rhombohedral GaIn3NSb3 (R3m, no. 160) was studied in r2SCAN meta-GGA, where its density equals 5.809 g/cm³, its mean distance to the nearest neighbour equals 2.529 Å, its lattice constant a equals 4.289 Å, its lattice constant c equals 42.70 Å and its mean distance from the N site to its 4 nearest neighbours equals 2.425 Å.
Within r2SCAN meta-GGA, trigonal Hg2Se3Te3Zn4 (P3m1, no. 156) is found to have a density of 6.386 g/cm³, a mean distance to the nearest neighbour of 2.571 Å, a lattice constant a of 4.273 Å, a lattice constant c of 21.09 Å and a mean distance from the Hg site to its 4 nearest neighbours of 2.720 Å.